Simulation summary

r2SCAN+rVV10 predicts that cubic CuBr(100) grown on cubic C(100) has a shortest distance across the interface of 1.90 Å.

r2SCAN+rVV10 predicts that tetragonal Ta₄N₅(001) grown on M'-GdTaO₄(11-1) has a shortest distance across the interface of 2.01 Å and an interface dipole potential of -0.66 eV.

r2SCAN+rVV10 predicts that P-3m1 NiTe2(0001) on P63/mmc WS2(0001) has a shortest distance across the interface of 3.60 Å and an interface dipole potential of -0.06 eV.

r2SCAN+rVV10 predicts that P63/mmc Cr2AlC(0001) on Imma MgB7(011) has a shortest distance across the interface of 2.01 Å and an interface dipole potential of 0.12 eV.